Simulation summary

PET-OMat-S (machine-learned potential) predicts that rhombohedral CdGaAsSe [R3m] has a bulk modulus of 49 GPa.